Calculated properties

When LaSiY₂ in P3̄m1 is calculated with r2SCAN, the density ρ is 4.33 g/cm^3, the cohesive energy Ec is 4.47 eV per atom and the total DOS at the Fermi energy is 1.016 per eV per atom.
When BaNiF6 in R-3m is calculated with r2SCAN+U, the density ρ is 4.78 g/cm^3 and the ΔE vs. competing phases is -99 meV per atom.
We ran r2SCAN+rVV10 on As₄CuGaSi₂ in I4̄ and found that its density ρ is 4.87 g/cm^3, its ΔE vs. competing phases is -13 meV per atom and its cohesive energy Ec is 3.83 eV per atom.
When F₆PbRb₂ in P31c is calculated with r2SCAN, the density ρ is 5.00 g/cm^3, the ΔE vs. competing phases is 18 meV per atom and the cohesive energy Ec is 3.68 eV per atom.
When CaCl₂CsN₃ in Pnma is calculated with r2SCAN, the density ρ is 2.62 g/cm^3, the ΔE vs. competing phases is 72 meV per atom and the cohesive energy Ec is 4.16 eV per atom.
When AcBrSe in P2₁/c is calculated with r2SCAN, the density ρ is 5.86 g/cm^3, the ΔE vs. competing phases is 6 meV per atom and the cohesive energy Ec is 4.84 eV per atom.
When Br₃GeK in R3c is calculated with r2SCAN+rVV10, the density ρ is 3.45 g/cm^3, the ΔE vs. competing phases is 23 meV per atom and the cohesive energy Ec is 3.02 eV per atom.
When BeGePt in C222₁ is calculated with r2SCAN, the density ρ is 10.59 g/cm^3, the ΔE vs. competing phases is 159 meV per atom and the total DOS at the Fermi energy is 0.40 per eV per atom.